Computed values

Compound; Symmetry; Case; Functional; Remark; Ionization potential [eV]; expt.
carbon (C); -; substitutional Si atom in a sheet, 1 in every 32 substituted; DFT (PBEsol); doubtful; 4.50; -
α-Sn; Fd-3m; (110) surface, 7.1 Å film, hydrogen-capped; DFT (r2SCAN); -; 4.77; -
InI; -; (010) film, about 12 Å thick, with K for the outermost In; DFT (PBEsol); -; 3.47; -
zinc-blende gallium bismuthide; -; (110) surface, d_slab = 9.0 Å; r2SCAN+rVV10; -; 4.19; -
CsCl-type potassium chloride; -; (110) surface, d_slab = 7.9 Å; DFT (LDA); -; 5.75; KCl (Fm-3m): ionisation energy 8.72 eV (photoelectric threshold)
YLuO₃; P3m1; (112̄0) surface, d_slab = 5.5 Å; DFT (r2SCAN); -; 3.98; -
yellow thallous iodide; -; nanosheet, 3L; HSE06@PBE; -; 5.49; TlI (Cmcm): ionisation energy 5.6 eV (p-type)
β-lead monoxide; Pbcm; nanosheet, thickness 1 layer; r2SCAN+rVV10; -; 5.08; -
ordered Ga₀.₄Al₀.₆P₀.₈As₀.₂; R3m; (112̄0) surface, d_slab = 5.8 Å; r2SCAN+rVV10; -; 5.72; -
BiSbSe₃; -; nanosheet; LAK; -; 5.65; -
ordered Mg₀.₅Zn₀.₅O; Cm; (010) surface, d_slab = 8.2 Å; DFT (LDA); -; 5.77; -
Hf₂ZrSeS₅; -; nanosheet; DFT (PBE); -; 6.37; -
stannic oxide (SnO₂); -; film with its surfaces parallel to the (001) planes, ≈8 Å thick, Sn → Si substitution at the outermost Sn sites; hybrid DFT (HSE06); -; 8.99; -
ZrSn2S6; -; sheet; SCAN; -; 7.00; -
ordered SnS₁.₅Se₀.₅; Pmc2₁; nanosheet, 2L; PBE0@PBE; doubtful; 6.98; -
ordered In₀.₂Ga₀.₄Al₀.₄Sb; R3m; (112̄0) surface, d_slab = 6.7 Å; DFT (r2SCAN); -; 4.95; -